Q: What does optB88-vdW give for a (11-20)-oriented surface of hexagonal Mo-Ru compound MoRu (P-6m2) (12.3 Å thick film)?
A: The density of states within about 0.2 eV of the Fermi level is 0.924 states/eV per atom.